{"compound": "Bi₃Ga₃Zr₁₀", "space_group": "P6̄2m", "method": "PET-OMat-S (machine-learned potential)", "shear modulus (Hill average) [GPa]": 40.19, "Young's modulus (Hill average) [GPa]": 106.5, "elastic constant C11 [GPa]": 166.9, "elastic constant C12 [GPa]": 104.0, "elastic constant C13 [GPa]": 43.94, "elastic constant C33 [GPa]": 198.8}
{"compound": "CoPt2Cu2", "space_group": "R-3m", "method": "EAM (force field)", "shear modulus (Hill average) [GPa]": 49.16, "Young's modulus (Hill average) [GPa]": 134.4, "elastic constant C11 [GPa]": 264.1, "elastic constant C12 [GPa]": 144.1, "elastic constant C13 [GPa]": 112.7, "elastic constant C33 [GPa]": 255.0}
{"compound": "AgAu3Hg4Se3S", "space_group": "P1", "method": "PET-MAD-S 1.6 (machine-learned potential)", "shear modulus (Hill average) [GPa]": 6.05, "Young's modulus (Hill average) [GPa]": 17.05, "highest zone-centre vibration of the computed cell [cm⁻¹]": 322.4, "energy of mixing from AgAu3Hg4S4 and AgAu3Hg4Se4 in the P-1 structure [meV/atom]": 3.196, "Poisson's ratio (Hill average)": 0.410, "longitudinal speed of sound in a polycrystal [km/s]": 2.063}
{"compound": "SnPb₄Se₅", "space_group": "C2/m", "method": "PBEsol", "shear modulus (Hill average) [GPa]": 30.10, "Young's modulus (Hill average) [GPa]": 76.11, "Poisson's ratio (Hill average)": 0.264, "longitudinal speed of sound in a polycrystal [km/s]": 3.433, "transverse speed of sound in a polycrystal [km/s]": 1.943, "elastic Debye temperature [K]": 211.9}
{"compound": "AlMg₂NaS₄", "space_group": "I4̄2m", "method": "PBEsol", "shear modulus (Hill average) [GPa]": 13.97, "Young's modulus (Hill average) [GPa]": 38.00, "elastic constant C11 [GPa]": 82.13, "elastic constant C12 [GPa]": 41.53, "elastic constant C13 [GPa]": 44.98}
{"compound": "Ta₄W₅", "space_group": "I4/mmm", "method": "EAM (force field)", "shear modulus (Hill average) [GPa]": 108.3, "Young's modulus (Hill average) [GPa]": 284.0, "elastic constant C11 [GPa]": 370.8, "elastic constant C12 [GPa]": 197.4, "elastic constant C13 [GPa]": 189.4, "elastic constant C33 [GPa]": 369.1}
{"compound": "Ga₄BaO₇", "space_group": "P6₃/m", "method": "MACE-MPA-0 (machine-learned potential)", "shear modulus (Hill average) [GPa]": 59.78, "Young's modulus (Hill average) [GPa]": 154.8, "elastic constant C11 [GPa]": 207.2, "elastic constant C12 [GPa]": 100.5, "elastic constant C13 [GPa]": 68.98, "elastic constant C33 [GPa]": 239.8}
{"compound": "Pd₃Mo₂", "space_group": "I4/mmm", "method": "PET-OMat-S (machine-learned potential)", "shear modulus (Hill average) [GPa]": 85.40, "Young's modulus (Hill average) [GPa]": 224.3, "elastic constant C11 [GPa]": 361.6, "elastic constant C12 [GPa]": 74.03, "elastic constant C13 [GPa]": 161.5, "elastic constant C33 [GPa]": 286.6}
{"compound": "CdY₅", "space_group": "P4/mmm", "method": "PET-MAD-S 1.6 (machine-learned potential)", "shear modulus (Hill average) [GPa]": 20.17, "Young's modulus (Hill average) [GPa]": 51.97, "elastic constant C11 [GPa]": 64.22, "elastic constant C12 [GPa]": 21.90, "elastic constant C13 [GPa]": 35.19, "elastic constant C33 [GPa]": 54.94}
{"compound": "BiIn₆Ni₄Sb", "space_group": "Amm2", "method": "SevenNet-0 (machine-learned potential)", "shear modulus (Hill average) [GPa]": 9.73, "Young's modulus (Hill average) [GPa]": 28.03, "highest zone-centre vibration of the computed cell [cm⁻¹]": 176.1, "energy of mixing from Ni2In3Bi and Ni2In3Sb in the Fmm2 structure [meV/atom]": -5.437, "Poisson's ratio (Hill average)": 0.440, "longitudinal speed of sound in a polycrystal [km/s]": 3.210}
{"compound": "GaScO3", "space_group": "R3c", "method": "PBEsol", "shear modulus (Hill average) [GPa]": 77.40, "Young's modulus (Hill average) [GPa]": 204.0, "elastic constant C11 [GPa]": 328.1, "elastic constant C12 [GPa]": 171.8, "elastic constant C13 [GPa]": 116.2, "elastic constant C33 [GPa]": 251.0}
{"compound": "CuCo", "space_group": "R3m", "method": "EAM (force field)", "shear modulus (Hill average) [GPa]": 59.20, "Young's modulus (Hill average) [GPa]": 155.7, "elastic constant C11 [GPa]": 249.1, "elastic constant C12 [GPa]": 102.7, "elastic constant C13 [GPa]": 75.45, "elastic constant C33 [GPa]": 256.1}
{"compound": "Al₃PtWNb", "space_group": "R3m", "method": "r2SCAN", "shear modulus (Hill average) [GPa]": 127.5, "Young's modulus (Hill average) [GPa]": 314.6, "energy of mixing from W2PtAl3 and Nb2PtAl3 in the R-3m structure [meV/atom]": -32.18, "Poisson's ratio (Hill average)": 0.234, "longitudinal speed of sound in a polycrystal [km/s]": 6.019, "transverse speed of sound in a polycrystal [km/s]": 3.548}
{"compound": "W₄Lu₃YN₁₂", "space_group": "C2", "method": "SevenNet-l3i5 (machine-learned potential)", "shear modulus (Hill average) [GPa]": 38.22, "Young's modulus (Hill average) [GPa]": 102.3, "highest zone-centre vibration of the computed cell [cm⁻¹]": 948.6, "energy of mixing from YWN3 and LuWN3 in the C2/c structure [meV/atom]": 4.145, "Poisson's ratio (Hill average)": 0.339, "longitudinal speed of sound in a polycrystal [km/s]": 4.389}
{"compound": "AlGaSe₃", "space_group": "Cc", "method": "PET-OMat-S (machine-learned potential)", "shear modulus (Hill average) [GPa]": 20.65, "Young's modulus (Hill average) [GPa]": 49.49, "highest zone-centre vibration of the computed cell [cm⁻¹]": 390.1, "Poisson's ratio (Hill average)": 0.199, "longitudinal speed of sound in a polycrystal [km/s]": 3.593, "transverse speed of sound in a polycrystal [km/s]": 2.204}
{"compound": "Pt₃IrEu₂", "space_group": "R3̄m", "method": "MACE-MPA-0 (machine-learned potential)", "shear modulus (Hill average) [GPa]": 55.03, "Young's modulus (Hill average) [GPa]": 145.4, "highest zone-centre vibration of the computed cell [cm⁻¹]": 181.2, "energy of mixing from EuPt2 and EuIr2 in the Fd-3m structure [meV/atom]": 23.70, "Poisson's ratio (Hill average)": 0.321, "longitudinal speed of sound in a polycrystal [km/s]": 3.683}
{"compound": "AlTiSiN", "space_group": "P63mc", "method": "MACE-MPA-0 (machine-learned potential)", "remark": "doubtful: it relaxed to a cell whose proportions differ from the given one's by over 8%", "shear modulus (Hill average) [GPa]": 33.37, "Young's modulus (Hill average) [GPa]": 93.31, "elastic constant C11 [GPa]": 240.1, "elastic constant C12 [GPa]": 133.9, "elastic constant C13 [GPa]": 91.39, "elastic constant C33 [GPa]": 261.8}
{"compound": "RhFeBaP₂", "space_group": "I4̄m2", "method": "SevenNet-0 (machine-learned potential)", "shear modulus (Hill average) [GPa]": 24.28, "Young's modulus (Hill average) [GPa]": 64.82, "elastic constant C11 [GPa]": 116.6, "elastic constant C12 [GPa]": 53.33, "elastic constant C13 [GPa]": 45.06, "elastic constant C33 [GPa]": 81.05}
{"compound": "Al₃GaP₃Sb", "space_group": "R3m", "method": "MACE-MPA-0 (machine-learned potential)", "shear modulus (Hill average) [GPa]": 40.25, "Young's modulus (Hill average) [GPa]": 103.7, "elastic constant C11 [GPa]": 142.1, "elastic constant C12 [GPa]": 54.04, "elastic constant C13 [GPa]": 47.53, "elastic constant C33 [GPa]": 154.5}
{"compound": "Sc₆Te₃S₂", "space_group": "C2", "method": "PET-OMat-S (machine-learned potential)", "shear modulus (Hill average) [GPa]": 24.67, "Young's modulus (Hill average) [GPa]": 64.47, "highest zone-centre vibration of the computed cell [cm⁻¹]": 334.9, "Poisson's ratio (Hill average)": 0.307, "longitudinal speed of sound in a polycrystal [km/s]": 4.393, "transverse speed of sound in a polycrystal [km/s]": 2.320}
{"compound": "ordered Cs₀.₂Rb₀.₈Br", "space_group": "Immm", "method": "PBEsol", "shear modulus (Hill average) [GPa]": 6.60, "Young's modulus (Hill average) [GPa]": 17.03, "Poisson's ratio (Hill average)": 0.290, "longitudinal speed of sound in a polycrystal [km/s]": 2.523, "transverse speed of sound in a polycrystal [km/s]": 1.372}
{"compound": "SnPb₄SSe₄", "space_group": "C2/m", "method": "MACE-MPA-0 (machine-learned potential)", "shear modulus (Hill average) [GPa]": 21.25, "Young's modulus (Hill average) [GPa]": 55.11, "Poisson's ratio (Hill average)": 0.296, "longitudinal speed of sound in a polycrystal [km/s]": 3.154, "transverse speed of sound in a polycrystal [km/s]": 1.696, "elastic Debye temperature [K]": 183.3}
{"compound": "Al₆CuLa₂Si₄", "space_group": "R3̄m", "method": "PET-OMAD-S (machine-learned potential)", "shear modulus (Hill average) [GPa]": 39.17, "Young's modulus (Hill average) [GPa]": 100.3, "elastic constant C11 [GPa]": 127.3, "elastic constant C12 [GPa]": 45.06, "elastic constant C13 [GPa]": 53.41, "elastic constant C33 [GPa]": 125.8}
{"compound": "MnPbAg₂Cl₆", "space_group": "R3̄", "method": "r2SCAN", "shear modulus (Hill average) [GPa]": 9.09, "Young's modulus (Hill average) [GPa]": 24.90, "elastic constant C11 [GPa]": 49.77, "elastic constant C12 [GPa]": 28.78, "elastic constant C13 [GPa]": 24.78, "elastic constant C33 [GPa]": 36.58}
{"compound": "CuIr₂La₂", "space_group": "Immm", "method": "PET-MAD-S 1.6 (machine-learned potential)", "shear modulus (Hill average) [GPa]": 25.19, "Young's modulus (Hill average) [GPa]": 69.60, "Poisson's ratio (Hill average)": 0.382, "longitudinal speed of sound in a polycrystal [km/s]": 3.381, "transverse speed of sound in a polycrystal [km/s]": 1.479, "elastic Debye temperature [K]": 180.4}
{"compound": "AlGa₂AsTeS₂", "space_group": "Cm", "method": "r2SCAN", "shear modulus (Hill average) [GPa]": 28.09, "Young's modulus (Hill average) [GPa]": 70.40, "energy of mixing from Ga2AlAsTe3 and Ga2AlAsS3 in the Cm structure [meV/atom]": 49.59, "Poisson's ratio (Hill average)": 0.253, "longitudinal speed of sound in a polycrystal [km/s]": 4.468, "transverse speed of sound in a polycrystal [km/s]": 2.568}
{"compound": "RuIrCo2Zn12", "space_group": "Fmm2", "method": "MACE-MPA-0 (machine-learned potential)", "shear modulus (Hill average) [GPa]": 38.92, "Young's modulus (Hill average) [GPa]": 105.0, "highest zone-centre vibration of the computed cell [cm⁻¹]": 210.7, "Poisson's ratio (Hill average)": 0.348, "longitudinal speed of sound in a polycrystal [km/s]": 4.272, "transverse speed of sound in a polycrystal [km/s]": 2.061}
{"compound": "ZnLi₂SiSe₂Te₂", "space_group": "C2", "method": "r2SCAN", "shear modulus (Hill average) [GPa]": 16.66, "Young's modulus (Hill average) [GPa]": 43.38, "Poisson's ratio (Hill average)": 0.302, "longitudinal speed of sound in a polycrystal [km/s]": 3.719, "transverse speed of sound in a polycrystal [km/s]": 1.980, "elastic Debye temperature [K]": 224.0}
{"compound": "Al₂Ru₈TaZr₅", "space_group": "P2/m", "method": "PET-OMat-S (machine-learned potential)", "shear modulus (Hill average) [GPa]": 88.96, "Young's modulus (Hill average) [GPa]": 230.8, "highest zone-centre vibration of the computed cell [cm⁻¹]": 309.2, "Poisson's ratio (Hill average)": 0.297, "longitudinal speed of sound in a polycrystal [km/s]": 5.692, "transverse speed of sound in a polycrystal [km/s]": 3.057}
{"compound": "CsPo", "space_group": "P6₃/mmc", "method": "PBEsol+D3", "shear modulus (Hill average) [GPa]": 7.02, "Young's modulus (Hill average) [GPa]": 18.23, "elastic constant C11 [GPa]": 21.61, "elastic constant C12 [GPa]": 14.08, "elastic constant C13 [GPa]": 2.22, "elastic constant C33 [GPa]": 61.29}
{"compound": "AlZnY₄", "space_group": "P4/mmm", "method": "PET-OMat-S (machine-learned potential)", "shear modulus (Hill average) [GPa]": 26.05, "Young's modulus (Hill average) [GPa]": 66.32, "elastic constant C11 [GPa]": 73.32, "elastic constant C12 [GPa]": 34.33, "elastic constant C13 [GPa]": 40.69, "elastic constant C33 [GPa]": 60.78}
{"compound": "Al₈Cu₂Ni₂W₃Ru", "space_group": "Fmmm", "method": "PET-OMat-S (machine-learned potential)", "shear modulus (Hill average) [GPa]": 60.03, "Young's modulus (Hill average) [GPa]": 159.2, "highest zone-centre vibration of the computed cell [cm⁻¹]": 342.7, "Poisson's ratio (Hill average)": 0.326, "longitudinal speed of sound in a polycrystal [km/s]": 5.297, "transverse speed of sound in a polycrystal [km/s]": 2.690}